DFT results

Task: estimate the r2SCAN+rVV10 result for Bi/Ru(0001) (single adatom, B step, triangular microfacet) (remark: this method missed its lab check on barriers; the program warned about an electronic state; the slab's magnetism may be an artefact).
Answer: activation energy for step descent via the exchange mechanism, starting at the upper edge 0.960 eV and ΔE_ES for the exchange mechanism, E_TS(descent) − E_TS(terrace) 0.886 eV